First-principles data

With MACE-MPA-0 (machine-learned potential), we obtain for orthorhombic Ti$_{3}$HfCN$_{2}$ in Imm2 a compression modulus of 232 GPa. Calculations on tetragonal AgPdY$_{2}$ in P4/mmm with optPBE-vdW yield a compression modulus of 77 GPa. Calculations on Zr3SnO8 in Immm with r²SCAN yield a compression modulus of 213 GPa. With PET-OMAD-S+D3(BJ) (machine-learned potential), we obtain for trigonal TiBaAsPS$_{8}$ in P3 a compression modulus of 41 GPa. With SevenNet-l3i5+D3(BJ) (machine-learned potential), we obtain for monoclinic Na$_{2}$K$_{2}$GeO$_{4}$ in C2/m a compression modulus of 47 GPa. With PET-OMat-S (machine-learned potential), we obtain for tetragonal In$_{5}$AgS$_{4}$Se$_{4}$ in P-42m a compression modulus of 26 GPa. With PET-OMAD-S (machine-learned potential), we obtain for orthorhombic Tl$_{4}$As$_{3}$Bi in Amm2 a compression modulus of 39 GPa. With PBEsol, we obtain for Ta2Zr2MoP5 in P-6m2 a compression modulus of 181 GPa. With PET-OMat-S (machine-learned potential), we obtain for hexagonal AlRuTi$_{4}$C$_{2}$ in P-6m2 a compression modulus of 161 GPa. With PET-MAD-S 1.6 (machine-learned potential), we obtain for Fr4ZnAs2 in R-3m a compression modulus of 16 GPa. Calculations on SnGe4C in P3m1 with PBEsol yield a compression modulus of 70 GPa. With SevenNet-0+D3(BJ) (machine-learned potential), we obtain for SiSbSe3 in R-3 a compression modulus of 25 GPa. Calculations on cubic RhLi$_{2}$Sb in F-43m with SevenNet-0 (machine-learned potential) yield a compression modulus of 87 GPa. Calculations on orthorhombic InPdSb in Fmmm with r²SCAN yield a compression modulus of 90 GPa. With PBEsol, we obtain for monoclinic Ca$_{5}$SrTe$_{6}$ in C2/m a compression modulus of 40 GPa. With PBEsol, we obtain for hexagonal Mn$_{2}$SrH$_{6}$ in P6/mmm a compression modulus of 57 GPa.